DFT results

compound	case	method	remark	result
the reaction Al(C2H5)2Cl* → Al(C2H5)Cl* + C2H5* on Al/Ru-terminated RuAl(110)	-	rev-vdW-DF2	-	Al-C distance in the transition state (breaking bond) 2.36 Å; magnitude of the transition state's imaginary frequency (rigid slab) 97 cm-1; net Bader charge on the adsorbate in the transition state 0.15 e; zero-point correction to the forward barrier -0.01 eV
the reaction Al(CH3)3* → Al(CH3)2* + CH3* on Al/Rh-terminated RhAl(110) precovered with 3.0 PF3 per nm²	1.01 nm² cell	rev-vdW-DF2	-	Al-C distance in the transition state (breaking bond) 3.31 Å; magnitude of the transition state's imaginary frequency (rigid slab) 82 cm-1; net Bader charge on the adsorbate in the transition state 0.35 e; zero-point correction to the forward barrier -0.04 eV
the reaction Al(C2H5)(acac)* → Al(acac)* + C2H5* on Al-terminated Ni2Al3(10-11)	acac: acetylacetonate	rev-vdW-DF2	the saddle has no imaginary mode on a rigid slab	Al-C distance in the transition state (breaking bond) 2.46 Å; net Bader charge on the adsorbate in the transition state -1.95 e; zero-point correction to the forward barrier -0.03 eV
reaction AlCpI2* → AlI2* + (Cp)* on Al-terminated NiAl(100)	-	rev-vdW-DF2	-	Al-C distance in the transition state (breaking bond) 2.94 Å; magnitude of the transition state's imaginary frequency (rigid slab) 58 cm-1; net Bader charge on the adsorbate in the transition state -2.72 e; zero-point correction to the forward barrier 0.01 eV
*Al(CH3)3I + *Cu → *Al(CH3)2I + *Cu(CH3) on CuAl(001) (η2, Al/Cu-terminated, cell axes b < c < a)	-	rev-vdW-DF2	the barrier may be too low, as DFT didn't follow the whole path	Al-C distance in the transition state (breaking bond) 3.06 Å; C-Cu distance in the transition state (forming bond) 2.89 Å; magnitude of the transition state's imaginary frequency (rigid slab) 75 cm-1; net Bader charge on the adsorbate in the transition state -1.03 e; zero-point correction to the forward barrier -0.03 eV